Calculated properties

Ag6SiSO8 in I41/amd / HISS / calculated electronic gap between occupied and empty levels 1.501 eV
Ba3V2O8 in R-3m, Zr substituting for V, 1 in 4 / DD-r²SCANH / calculated electronic gap between occupied and empty levels 3.084 eV / total spin moment per cell 1 Bohr magnetons / maximum local spin moment 0.426 Bohr magnetons
SrZnC2N4 in P21/m, no. 11, neutral Sr monovacancy, 32-atom cell / HSE / calculated electronic gap between occupied and empty levels 0.097 eV / maximum local spin moment 0.217 Bohr magnetons
MoGe5N8 in Pmma, no. 51, close pair / HSE (remark: doubtful: the moment doesn't fit the electron count, so bands are partly filled on this k-mesh) / calculated electronic gap between occupied and empty levels 0.000 eV / total spin moment per cell 1 Bohr magnetons / maximum local spin moment 0.449 Bohr magnetons
Zr2TiSe6 in P-3m1, no. 164, neutral Se monovacancy (site 3 of 3), 36-atom cell / LDA / calculated electronic gap between occupied and empty levels 0.000 eV
rhombohedral LaAlO3, W-on-La substitution, 1 in 8 / HSE / calculated electronic gap between occupied and empty levels 3.218 eV / total spin moment per cell 3 Bohr magnetons / maximum local spin moment 1.709 Bohr magnetons
Cs2TlTiBr6 in I4/mmm, no. 139, I-on-Br substitution, 1 in 18 / HSE / calculated electronic gap between occupied and empty levels 2.445 eV / total spin moment per cell 3 Bohr magnetons / maximum local spin moment 0.901 Bohr magnetons
Ta3VN4 in P-6m2, no. 187, neutral O interstitial defect, 32-atom cell / SCAN+rVV10 / calculated electronic gap between occupied and empty levels 0.000 eV
arsenopyrite-type IrN2, Al-on-N substitution (site 1 of 2), 1 in 24 / r²SCAN / calculated electronic gap between occupied and empty levels 0.147 eV
CrMnO4 in Cmcm, no. 63, In-on-Cr substitution, 1 in 6 / LDA (remark: not the ground state) / calculated electronic gap between occupied and empty levels 0.000 eV
Ga7P3Sb4 in Cm, no. 8, neutral Ga monovacancy (site 7 of 7), 42-atom cell / r²SCAN / calculated electronic gap between occupied and empty levels 0.000 eV
Ge6SSeTe4 in P3m1, no. 156, Sn-on-Ge substitution (site 3 of 6), 16.7% Sn / LDA / calculated electronic gap between occupied and empty levels 0.181 eV / calculated widest gap in the density of states around EF 0.201 eV
Al4CO4 in Cmc21, no. 36, P-on-O substitution (site 2 of 3), 1 in 16 / HSE / calculated electronic gap between occupied and empty levels 0.000 eV
Cs3CdCl5 in I4/mcm, no. 140, neutral Cd monovacancy, 36-atom cell / HSE / calculated electronic gap between occupied and empty levels 2.360 eV
CsRbAgSb in P21/m, no. 11, neutral Ag interstitial, 32-atom cell / PBEsol+D3 / calculated electronic gap between occupied and empty levels 0.000 eV
Hf3Ni4As4 in Fmm2, no. 42, neutral Ni-on-As antisite defect (site 2 of 2), 33-atom cell / GGA-PBEsol / calculated electronic gap between occupied and empty levels 0.000 eV
Bi2Si3O9 in P63/m, no. 176, Co-on-Bi substitution, 1 in 4 / PBE0 / calculated electronic gap between occupied and empty levels 3.291 eV / total spin moment per cell 4 Bohr magnetons / maximum local spin moment 3.092 Bohr magnetons
FePSe in P21/c, no. 14 / HSE (remark: doubtful: the cells may differ in a second way, such as a distortion that only some of them made, so their differences needn't come from the stated change) / calculated electronic gap between occupied and empty levels 1.180 eV
ZnMoO4 in P2/c, Sn substituting for Mo, 1 in 4 / WC / calculated electronic gap between occupied and empty levels 0.124 eV
KAuI4O12 in P1, no. 1, Sn-on-I substitution (site 3 of 4), 8.33% Sn / CAM-B3LYP / calculated electronic gap between occupied and empty levels 3.859 eV / total spin moment per cell 1 Bohr magnetons / maximum local spin moment 0.410 Bohr magnetons
tetragonal PbTiO3, Ga-on-Pb substitution, 16.7% Ga / HSE / calculated electronic gap between occupied and empty levels 1.625 eV / total spin moment per cell 1 Bohr magnetons / maximum local spin moment 0.413 Bohr magnetons
FeRh2Se4 in P-1, Au substituting for Fe, 1 in 4 / PBE0 (remark: doubtful: the moment doesn't fit the electron count, so bands are partly filled on this k-mesh) / calculated electronic gap between occupied and empty levels 0.000 eV / total spin moment per cell 4 Bohr magnetons / maximum local spin moment 3.461 Bohr magnetons
Ta2O5 in Cmmm, no. 65, Mo-on-Ta substitution, 8.33% Mo / DD-RSH-CAM / calculated electronic gap between occupied and empty levels 3.318 eV / total spin moment per cell 1 Bohr magnetons / maximum local spin moment 0.621 Bohr magnetons
CsCeS2 in R-3m / PBE0 / calculated electronic gap between occupied and empty levels 3.089 eV / maximum local spin moment 0.983 Bohr magnetons